First-principles data

ScMgInSn in Pmmm was studied in r2SCAN, where its real part of the relative permittivity at 633 nm equals -11 and its imaginary part of the relative permittivity at 633 nm equals 25.

MgAu2Sn in Cmcm was studied in r2SCAN, where its real part of the relative permittivity at 633 nm equals -28 and its imaginary part of the relative permittivity at 633 nm equals 18.